Simulation summary

Calculations on RbAg2PS4 in I-42m with r2SCAN+rVV10 yield a magnetization M of 0.00 μB per atom.
Calculations on HfTa4C5 in I4/m with r2SCAN yield a magnetization M of 0.00 μB per atom.
Calculations on YbZnPb in P63mc with r2SCAN yield an enthalpy of formation of -0.48 eV/atom.
With r2SCAN+rVV10, we obtain for Sc2Sb3Te3I9 in P31m an enthalpy of formation of -0.81 eV/atom.
Calculations on Mo2CrSi6 in Fmmm with r2SCAN yield a ρ of 5.92 g/cm^3, a decomposition energy (negative if stable) of 28 meV/atom, an energy of cohesion of 5.13 eV/atom and a DOS(EF) of 0.07 per eV per atom.
With r2SCAN, we obtain for tetragonal Na2CoP2O7 a magnetization M of 0.00 μB per atom.
Calculations on Y3Cu4Sn4 in Immm with r2SCAN yield an enthalpy of formation of -0.57 eV/atom.
With r2SCAN, we obtain for EuMnB4 in Cmmm a K0 of 162 GPa.
With PBE, we obtain for Ru2VGa in Fm-3m a shear modulus μ of 113 GPa and an elastic modulus (E) of 293 GPa.
With LDA, we obtain for Mg6Zr4As5Se5 in P-3m1 a computed energy gap of 0.00 eV.
With r2SCAN+D4, we obtain for (PCl3)(P4O9) in R3 a computed smallest direct band-gap energy Eg,dir of 4.68 eV.
With r2SCAN, we obtain for NaMnMoN3 in Cc a magnetization M of 0.00 μB per atom.
With derived from the RPA on formation and cohesion (on PBEsol's orbitals), we obtain for SrAl4 in I4/mmm an energy of formation of the compound per atom of strontium at the RPA level of -1.36 eV.
With r2SCAN, we obtain for Ba(IO3)2 in C2/c an O2 release energy of 1.33 eV per molecule and a first-step weight loss due to O2 release of 11.8 %.
Calculations on KTiAs in P4/nmm with r2SCAN+rVV10 yield a computed energy gap of 0.00 eV.
With PBE, we obtain for Ca2Ni6Cu in R-3m a maximum local magnetic moment of 0.36 Bohr magnetons, a μ0M of 0.13 T, an unsigned degree of spin polarisation at EF of 35 % and an energy change from FM to the most stable non-FM ordering of 4 meV per magnetic atom.